DFT results

When the reaction of Ga(CH<sub>3</sub>O)<sub>2</sub>(CH<sub>3</sub>) with CH<sub>3</sub>OH to form Ga(CH<sub>3</sub>O)<sub>3</sub> and CH<sub>4</sub> in the gas phase is calculated with ωB97X-D3(BJ), the entropy of reaction at 298 K and 1 bar is -25.4 J/(mol K) and the ZPE contribution to the enthalpy of reaction is -2.2 kJ/mol. We ran ωB97X-D3(BJ) on the gas-phase abstraction Ni(EtCp)2 + OH → Ni(cyclo[C(CH2CH2)CHCHCHCH])(EtCp) + H2O and found that its entropy of reaction at 298 K and 1 bar is -16.5 J/(mol K) and its ZPE contribution to the enthalpy of reaction is 1.5 kJ/mol. When the gas-phase protolysis PtHF5 + H2 → PtH2F4 + HF is calculated with ωB97X-D3(BJ) (remark: a species has a lower, rearranged form), the entropy of reaction at 298 K and 1 bar is 23.3 J/(mol K) and the ZPE contribution to the enthalpy of reaction is 15.8 kJ/mol. When the gas-phase addition WOF4 + SiH3N(CH3)2 → W(N(CH3)2)(SiH3O)F4 is calculated with ωB97X-D3(BJ) (ωB97X-V for some structures), the entropy of reaction at 298 K and 1 bar is -145.0 J/(mol K) and the ZPE contribution to the enthalpy of reaction is 2.3 kJ/mol. We ran ωB97X-D3(BJ) on the gas-phase ligand exchange Sc(MeCp)3 + AlCl3 → Sc(MeCp)2Cl + Al(MeCp)Cl2 and found that its entropy of reaction at 298 K and 1 bar is 30.3 J/(mol K) and its ZPE contribution to the enthalpy of reaction is 0.6 kJ/mol. When the ligand-exchange pathway from TaBr<sub>5</sub> + SiH<sub>2</sub>I<sub>2</sub> to TaBr<sub>4</sub>I + SiH<sub>2</sub>BrI in the gas phase is calculated with ωB97X-D3(BJ), the entropy of reaction at 298 K and 1 bar is 13.9 J/(mol K) and the ZPE contribution to the enthalpy of reaction is 0.4 kJ/mol. When the gas-phase protolysis ScCp2Cl + HBr → ScCp2Br + HCl is calculated with ωB97X-D3(BJ), the entropy of reaction at 298 K and 1 bar is -10.3 J/(mol K) and the ZPE contribution to the enthalpy of reaction is 1.2 kJ/mol. When the gas-phase ligand exchange CrO2Cl2 + Al(N(CH3)2)3 → CrO2(N(CH3)2)Cl + Al(N(CH3)2)2Cl is calculated with ωB97X-D3(BJ), the entropy of reaction at 298 K and 1 bar is 22.1 J/(mol K) and the ZPE contribution to the enthalpy of reaction is 1.5 kJ/mol. We ran ωB97X-D3(BJ) on the vapor-phase reaction of CoCl<sub>2</sub>(TMEDA) with AlH(CH<sub>3</sub>)<sub>2</sub> to form CoHCl(TMEDA) and Al(CH<sub>3</sub>)<sub>2</sub>Cl (tmeda: tetramethylethylenediamine) and found that its entropy of reaction at 298 K and 1 bar is 10.9 J/(mol K) and its ZPE contribution to the enthalpy of reaction is -1.0 kJ/mol. When the protolytic ligand exchange Al(N(CH<sub>3</sub>)<sub>2</sub>)3 + CH<sub>3</sub>SH → Al(N(CH<sub>3</sub>)<sub>2</sub>)2(CH<sub>3</sub>S) + HN(CH<sub>3</sub>)<sub>2</sub> in the gas phase is calculated with ωB97X-D3(BJ), the entropy of reaction at 298 K and 1 bar is 20.8 J/(mol K) and the ZPE contribution to the enthalpy of reaction is 9.7 kJ/mol. We ran ωB97X-D3(BJ) (ωB97X-V for some structures) on gas-phase Ni(dmap)2 + CH<sub>3</sub> ⟶ Ni(CH<sub>3</sub>N(CH<sub>2</sub>)CH<sub>2</sub>CH(CH<sub>3</sub>)O)(dmap) + CH<sub>4</sub> (dmap: 1-dimethylamino-2-propoxide) (remark: spin-contaminated) and found that its entropy of reaction at 298 K and 1 bar is 18.4 J/(mol K) and its ZPE contribution to the enthalpy of reaction is -0.1 kJ/mol. When the reaction of MoO(OH)<sub>3</sub>Cl with H<sub>2</sub>O to form MoO(OH)<sub>4</sub> and HCl in the gas phase is calculated with ωB97X-D3(BJ), the entropy of reaction at 298 K and 1 bar is -5.1 J/(mol K) and the ZPE contribution to the enthalpy of reaction is -3.6 kJ/mol. We ran ωB97X-D3(BJ) on Ga(C<sub>2</sub>H<sub>5</sub>)<sub>3</sub> + CH<sub>3</sub> → Ga(CH<sub>3</sub>CH)(C<sub>2</sub>H<sub>5</sub>)<sub>2</sub> + CH<sub>4</sub> (abstraction, gas phase) and found that its entropy of reaction at 298 K and 1 bar is 1.5 J/(mol K) and its ZPE contribution to the enthalpy of reaction is 6.3 kJ/mol. We ran ωB97X-D3(BJ) on gas-phase Cu(dmap)2 + OH ⟶ Cu(CH<sub>3</sub>N(CH<sub>3</sub>)CHCH(CH<sub>3</sub>)O)(dmap) + H<sub>2</sub>O (dmap: 1-dimethylamino-2-propoxide) and found that its entropy of reaction at 298 K and 1 bar is 18.7 J/(mol K) and its ZPE contribution to the enthalpy of reaction is -1.9 kJ/mol. When the gas-phase abstraction Rh(EtCp)(CO)2 + F → Rh(cyclo[C(CHCH3)CHCHCHCH])(CO)2 + HF is calculated with ωB97X-D3(BJ), the entropy of reaction at 298 K and 1 bar is 25.2 J/(mol K) and the ZPE contribution to the enthalpy of reaction is -13.5 kJ/mol. We ran ωB97X-D3(BJ) on the gas-phase reaction Al(CH3CH(CH3)O)(CH3)2 + SiH3OH → Al(CH3CH(CH3)O)(OSiH3)(CH3) + CH4 (second reactant: a molecular model of a lone silanol, in its smallest model; surface modeled: silica) and found that its entropy of reaction at 298 K and 1 bar is -49.8 J/(mol K). When the gas-phase abstraction Rh(EtCp)(CO)2 + O → Rh(cyclo[C(CHCH3)CHCHCHCH])(CO)2 + OH is calculated with ωB97X-D3(BJ), the entropy of reaction at 298 K and 1 bar is 32.7 J/(mol K) and the ZPE contribution to the enthalpy of reaction is -15.8 kJ/mol. We ran ωB97X-D3(BJ) on the gas-phase oxidative insertion of Rh(Me-amd)(CO)<sub>2</sub> into H<sub>2</sub>S to form RhH(Me-amd)(SH)(CO)<sub>2</sub> (Me-amd: N,N'-dimethylacetamidinate) (remark: a species has a lower, rearranged form) and found that its entropy of reaction at 298 K and 1 bar is -153.7 J/(mol K) and its ZPE contribution to the enthalpy of reaction is 8.7 kJ/mol. We ran ωB97X-D3(BJ) on the reaction of Co(tmeda)Cl<sub>2</sub> with O in the gas phase to form Co(CH<sub>3</sub>N(CH<sub>2</sub>)CH<sub>2</sub>CH<sub>2</sub>N(CH<sub>3</sub>)CH<sub>3</sub>)Cl<sub>2</sub> + OH (tmeda: tetramethylethylenediamine) (remark: spin-contaminated) and found that its entropy of reaction at 298 K and 1 bar is 16.3 J/(mol K) and its ZPE contribution to the enthalpy of reaction is -10.1 kJ/mol. We ran ωB97X-D3(BJ) (ωB97X-V for some structures) on the gas-phase reaction Ru(C2H5)Cp(CO)2 + Si(CH3)(OSiH3)3 → Ru(C2H5)(CH3)(CO)2 + Si(OSiH3)3(cyclo[CHCHCHCHCH]) (second reactant: a molecular model of a methyl; surface modeled: a low-k organosilicate) and found that its entropy of reaction at 298 K and 1 bar is 15.5 J/(mol K) and its ZPE contribution to the enthalpy of reaction is -7.6 kJ/mol. We ran ωB97X-D3(BJ) on the gas-phase silylation Ni(Me-amd)2 + SiH4 → Ni(Me-amd)(SiH3) + HMe-amd (HMe-amd: N,N'-dimethylacetamidine, Me-amd: N,N'-dimethylacetamidinate) and found that its entropy of reaction at 298 K and 1 bar is 78.4 J/(mol K) and its ZPE contribution to the enthalpy of reaction is 7.5 kJ/mol. We ran PBE0-D3(BJ) on the gas-phase reaction VBr4 + NH3 → VBr3(NH2) + HBr (remark: not checked against measurements) and found that its reaction entropy at 298 K and 1 bar is 15 J/(mol K). When the gas-phase ligand exchange Ti(N(CH3)2)3Cp + AlCl3 → Ti(N(CH3)2)3Cl + AlCpCl2 is calculated with ωB97X-D3(BJ), the entropy of reaction at 298 K and 1 bar is 31.2 J/(mol K) and the ZPE contribution to the enthalpy of reaction is -1.7 kJ/mol. We ran ωB97X-D3(BJ) on the gas-phase addition Nb((CH3)3CN)(N(CH3)2)3 + SiH2Cl2 → Nb(SiH2ClNC(CH3)3)(N(CH3)2)3Cl and found that its entropy of reaction at 298 K and 1 bar is -206.1 J/(mol K) and its ZPE contribution to the enthalpy of reaction is 13.2 kJ/mol. When the gas-phase protolysis Sc(Me-amd)3 + H2O2 → Sc(Me-amd)2(OOH) + HMe-amd (HMe-amd: N,N'-dimethylacetamidine, Me-amd: N,N'-dimethylacetamidinate) is calculated with ωB97X-D3(BJ), the entropy of reaction at 298 K and 1 bar is 31.9 J/(mol K) and the ZPE contribution to the enthalpy of reaction is 4.9 kJ/mol. When the ligand-exchange pathway from NiCl<sub>2</sub> + AlH(CH<sub>3</sub>)<sub>2</sub> to NiHCl + Al(CH<sub>3</sub>)<sub>2</sub>Cl in the gas phase is calculated with ωB97X-D3(BJ), the entropy of reaction at 298 K and 1 bar is 16.0 J/(mol K) and the ZPE contribution to the enthalpy of reaction is -2.0 kJ/mol. When the gas-phase ligand exchange HfH2F2 + SiH4 → HfH3F + SiH3F is calculated with ωB97X-D3(BJ), the entropy of reaction at 298 K and 1 bar is 7.6 J/(mol K) and the ZPE contribution to the enthalpy of reaction is -0.9 kJ/mol. When the oxidative addition reaction RhH(PF<sub>3</sub>)<sub>3</sub> + SiH<sub>4</sub> → RhH<sub>2</sub>(SiH<sub>3</sub>)(PF<sub>3</sub>)<sub>3</sub> in the gas phase is calculated with ωB97X-D3(BJ), the entropy of reaction at 298 K and 1 bar is -154.1 J/(mol K) and the ZPE contribution to the enthalpy of reaction is 10.0 kJ/mol. We ran ωB97X-D3(BJ) on the gas-phase ligand exchange TiF4 + GeH4 → TiHF3 + GeH3F and found that its entropy of reaction at 298 K and 1 bar is 27.2 J/(mol K) and its ZPE contribution to the enthalpy of reaction is -0.8 kJ/mol. We ran ωB97X-D3(BJ) on the gas-phase abstraction ScCp2Cl + CH3 → ScCp2 + CH3Cl and found that its entropy of reaction at 298 K and 1 bar is 9.0 J/(mol K) and its ZPE contribution to the enthalpy of reaction is 10.4 kJ/mol. We ran PBE0-D3(BJ) on the gas-phase reaction Co(Me-amd)2 → Co + CH3NC(CH3)N(CH3)N(CH3)C(CH3)NCH3 (Me-amd: N,N'-dimethylacetamidinate) (remark: not checked against measurements; a ground state's spin is unsure) and found that its reaction entropy at 298 K and 1 bar is 110 J/(mol K). When the reaction of WH(CH<sub>3</sub>)<sub>5</sub> with H<sub>2</sub> to form WH<sub>2</sub>(CH<sub>3</sub>)<sub>4</sub> and CH<sub>4</sub> in the gas phase is calculated with ωB97X-D3(BJ), the entropy of reaction at 298 K and 1 bar is 30.7 J/(mol K) and the ZPE contribution to the enthalpy of reaction is 14.4 kJ/mol.